Computed values

Crystal & Symmetry & Case & Theory & Remark & Result \\
\hline
TiPt5Si & I4/mmm & (001) surface & RPBE & - & ΔE_ads(CO) at the RPBE level -0.90 eV \\
GaSn2Bi & I-42d & (001) surface & RPBE & relaxed again to a volume 10% larger than its try's & ΔE_ads(CO) at the RPBE level -0.18 eV; ΔE_ads(COOH) at the RPBE level -0.07 eV; RPBE adsorption energy difference (CO minus COOH) -0.11 eV \\
orthorhombic Ba2PtGe2Si & Pmm2, no. 25 & (111) surface & RPBE & - & ΔE_ads(CO) at the RPBE level -1.09 eV \\
trigonal CoGe2As4 & P-3m1, no. 164 & (0001) surface & RPBE & - & ΔE_ads(CO) at the RPBE level -0.01 eV \\
orthorhombic CsTi2As2O & Pmmn, no. 59 & (001) surface & RPBE & relaxed again to a volume 10% larger than its try's & ΔE_ads(CO) at the RPBE level -0.50 eV \\
trigonal TiNb2S6 & P-3m1, no. 164 & (0001) surface & RPBE & - & ΔE_ads(CO) at the RPBE level -0.01 eV; ΔE_ads(COOH) at the RPBE level -0.05 eV; RPBE adsorption energy difference (CO minus COOH) 0.04 eV \\
tetragonal Ru2PtGa4 & I4/mmm, no. 139 & (001) surface & RPBE & - & ΔE_ads(CO) at the RPBE level -0.60 eV \\
cubic CuHf4S8 & F-43m, no. 216 & (100) surface & RPBE & - & ΔE_ads(CO) at the RPBE level -0.44 eV \\